rhombohedral LaY$_3$Rh$_3$PtSbTe$_3$ [R3m] by phonons at Γ and the response to a field (r2SCAN+rVV10) -> total (electronic + ionic) dielectric constant passed to AMSET 20.8, effective phonon energy for polar optical scattering 21 meV
rhombohedral IrGaSi$_6$ [R$\bar{3}$m], (01$\bar{1}$8) face by DFT-r2SCAN -> workfunction 4.56 eV
triclinic WRe$_2$Te$_4$ [P$\bar{1}$], temperature: 300 by r2SCAN+rVV10 -> lattice contribution to the c-axis thermal conductivity at room temperature from Boltzmann transport theory at the r2SCAN level 6.36 W/m-K
cubic ErHg [Pm$\bar{3}$m] by DFT-r2SCAN -> intrinsic resistivity at 300 K 29.1 μΩ·cm
tetragonal LuHfN$_2$ [P4/nmm], NM calculation by DFT-r2SCAN -> E$_f$ -1.99 eV per atom
orthorhombic GdTaO$_3$ [Amm2] by DFT-r2SCAN -> magnetization M 0.00 μB per atom
monoclinic BaS$_7$ [C2] by DFT-r2SCAN -> average volume per atom 28.8 A^3/atom
rhombohedral Ti$_4$Ge$_2$N$_7$ [R3m] by DFT-r2SCAN -> average volume per atom 11.3 A^3/atom